First-principles data

Sr2RhO2S2 (Imm2)
functional: MACE-MPA-0 (machine-learned potential)
remark: doubtful: it relaxed to a cell whose proportions differ from the given one's by over 8%
lowest optical phonon at the zone centre (negative if imaginary): -60.88 cm⁻¹

ordered AlAs0.5Sb0.5 (P4/mmm, tetragonal), at 1 GPa
functional: TPSS
density of states within about 0.2 eV of the Fermi level: 0.512 states/eV per atom